| crystal | system | method | remark | initial-state Si 2p BE shift vs. the perfect crystal (avg. of 2 atoms, 1.3 Å from defect center) [eV] | initial-state Si 2p core-level binding energy shift relative to the pristine crystal for an atom 1.8 Å from the defect center [eV] | initial-state Si 2p BE shift vs. the perfect crystal (avg. of 4 atoms, 2.6 Å from defect center) [eV] | initial-state Si 2p core-level binding energy shift relative to the pristine crystal for an atom 3.3 Å from the defect center [eV] | initial-state Si 2p BE shift vs. the perfect crystal (avg. of 2 atoms, 3.5 Å from defect center) [eV] |
|---|---|---|---|---|---|---|---|---|
| 4H-SiC | antisite silicon on the carbon sublattice adjacent to antisite silicon on the carbon sublattice, 4H polytype, +2 charge state, C site with 4 Si neighbors at 1.88–1.90 Å | r²SCAN | such values missed their lab check; the frozen core may make Si's shifts 10 to 20% too large | -0.48 | 0.92 | 0.34 | 0.87 | 1.02 |